Calculated properties

Task: estimate the r2SCAN+rVV10 result for the reaction C2H3O2* + NH3 → AcOH + NH2* at a full inhibitor layer of acetic acid (bound by AcOH → C2H3O2* + ½ H2; 7.4 per nm²) on W(110) (clean surface) (1.48 nm² cell).
Answer: Bader atomic charge of the N atom taking part in the reaction, at the transition state -1.25 e and Bader atomic charge of the H atom taking part in the reaction, at the transition state 0.64 e

Task: estimate the r2SCAN+rVV10 result for the reaction N-H* + Ru(EtCp)2 → N-Ru(EtCp)* + EtCpH (Ru(EtCp)2 = bis(ethylcyclopentadienyl)ruthenium) at a full inhibitor layer of butanal (bound by butanal → C4H8O*; 0.9 per nm²) on a-Si<sub>3</sub>N<sub>4</sub> with 4.3 NH<sub>2</sub>/nm² and 4.3 NH/nm² (1.16 nm² cell) (remark: one patch of a glass that a learned potential made; the slab has a lower form).
Answer: Bader atomic charge of the N atom taking part in the reaction, at the transition state -1.58 e, Bader atomic charge of the H atom taking part in the reaction, at the transition state 0.28 e, Bader atomic charge of the Ru atom taking part in the reaction, at the transition state 0.78 e and Bader atomic charge of the C atom taking part in the reaction, at the transition state -0.14 e

Q: What does r2SCAN+rVV10 give for the reaction Ru(EtCp)(NC4H4) → Ru(EtCp)* + NC4H4* (Ru(EtCp)(NC4H4) = (ethylcyclopentadienyl)(pyrrolyl)ruthenium) on Ru(0001) (clean surface) (1.01 nm² cell) (remark: crowded by its periodic images)?
A: The Bader atomic charge of the N atom taking part in the reaction, at the transition state is -1.11 e.

Task: estimate the r2SCAN+rVV10 result for the reaction [C6H17N2Si]* + Mo(CO)6 → [C6H17N2Si]Mo(CO)5* + CO at a full inhibitor layer of bis(dimethylamino)dimethylsilane (bound by SiMe2(NMe2)2 → SiC6H17N2* + ½ H2; 2.0 per nm²) on Mo(110) (clean surface) (1.54 nm² cell) (remark: an unconfirmed saddle; other bonds change too).
Answer: Bader atomic charge of the N atom taking part in the reaction, at the transition state -1.44 e, Bader atomic charge of the Mo atom taking part in the reaction, at the transition state 1.46 e and Bader atomic charge of the C atom taking part in the reaction, at the transition state 1.07 e

Q: What does r2SCAN+rVV10 give for the reaction [C6H17N2Si]* + CoCp2 → C5H5* + [C6H17N2Si]Co(C5H5)* (CoCp2 = bis(cyclopentadienyl)cobalt) at a full inhibitor layer of bis(dimethylamino)dimethylsilane (bound by SiMe2(NMe2)2 → SiC6H17N2* + ½ H2; 0.7 per nm²) on bare Co(0001) (1.47 nm² cell)?
A: The Bader atomic charge of the N atom taking part in the reaction, at the transition state is -1.52 e.

Task: estimate the r2SCAN+rVV10 result for the reaction [C6H5N]H* + AlMe3 → [C6H5N]AlMe2* + CH4 (AlMe3 = trimethylaluminium) at a full inhibitor layer of aniline (bound by aniline + OH* → C6H6N* + H2O; 4.5 per nm²) on amorphous Al<sub>2</sub>O<sub>3</sub> film surface with an areal OH density of 7.2/nm² (1.11 nm² cell) (remark: one patch of a glass that a learned potential made; the slab has a lower form).
Answer: Bader atomic charge of the N atom taking part in the reaction, at the transition state -1.72 e, Bader atomic charge of the H atom taking part in the reaction, at the transition state 0.33 e, Bader atomic charge of the Al atom taking part in the reaction, at the transition state 2.41 e and Bader atomic charge of the C atom taking part in the reaction, at the transition state -0.60 e

Q: What does r2SCAN+rVV10 give for the reaction N-H* + Ru(EtCp)(dmpd) → N-Ru(dmpd)* + EtCpH (Ru(EtCp)(dmpd) = (2,4-dimethylpentadienyl)(ethylcyclopentadienyl)ruthenium) on AlN(0001), with NH2 on three in four of the top Al atoms and NH3 on the rest (1.00 nm² cell) (remark: crowded by its periodic images; the polar slab has an unscreened field)?
A: The Bader atomic charge of the N atom taking part in the reaction, at the transition state is -1.26 e, the Bader atomic charge of the H atom taking part in the reaction, at the transition state is 0.05 e and the Bader atomic charge of the Ru atom taking part in the reaction, at the transition state is 0.86 e.

Q: What does r2SCAN+rVV10 give for the reaction H(g) + H* → H2(g) (abstraction by a radical) at a surface N atom on H-covered GaN(000-1) (H on three top atoms in four, 1.05 nm² cell)?
A: The Bader atomic charge Q(N) of the reacting atom in the transition-state structure is -1.31 e.